Compound	Space group	System	Method	Remark	Result
Hf2VS4Se2	P-3m1	neutral Hf-on-V antisite, 36-atom cell, from the pure elements	r²SCAN+D3(BJ)	-	defect formation energy -2.18 eV
Cs₂PbBrI₃(100) surface	Immm	slab thickness = 8.8 Å	hybrid DFT (HSE06)	-	calculated band gap 2.60 eV
VCr₃Al₅	Imm2	-	DFT (PBEsol)	doubtful: the cells may differ in a second way, such as a distortion that only some of them made, so their differences needn't come from the stated change	density of states within about 0.4 eV of the Fermi level 0.757 states/eV per atom; shear modulus (Hill average) 72.05 GPa; Young's modulus (Hill average) 182.8 GPa
Ti₄MoCu₃	P4/mmm	Mn-for-Mo substitution (Mn_Mo), 1/4 substitution	DFT (r2SCAN)	doubtful	lattice constant a 3.109 Å; lattice constant c 12.08 Å; mean distance from the doped site to its 8 nearest neighbours 2.626 Å; change in volume per atom -1.082 %
Ti7Fe4Co2	C2/m	-	DFT (PBEsol)	-	energy of formation -0.30 eV/atom
hexagonal Ni₃In	-	-	rVV10	-	density of states within about 0.4 eV of the Fermi level 1.162 states/eV per atom; spin polarisation near the Fermi level -17.68 %; largest spin moment on one atom 0.168 μB
TiAg2	P6/mmm	(10-11) surface, 8.9 Å film	hybrid DFT (HSE06)	doubtful: it includes the strain energy of another functional's geometry	surface energy 1.26 J/m2
Ga₃PAsSb	Pm	Sn-for-Ga substitution (Sn_Ga) (site 6 of 6), 1/12 substitution	MS2	doubtful: it includes the strain energy of another functional's geometry	substitution energy 1.34 eV
magnesium heptaboride	Imma	Ga-for-B substitution (Ga_B) (site 5 of 5), 1/56 substitution	DFT (r2SCAN)	-	substitution energy 2.98 eV
ZrSnS3Se	P3m1	Ta substituting for Zr (site 2 of 2), 1 in 6	vdW-DF-C09	doubtful	net spin moment of the cell 0.185 μB; largest spin moment on one atom 0.060 μB
TaNb₆Mo₂(100) surface	C2/m	slab thickness = 9.7 Å	hybrid DFT (HSE06)	-	density of states within about 0.2 eV of the Fermi level 0.714 states/eV per atom
rubidium tetrachlorochromate(II)	I4/mmm	(100) facet, slab thickness = 12.4 Å	hybrid DFT (HSE06)	doubtful	calculated band gap 0.37 eV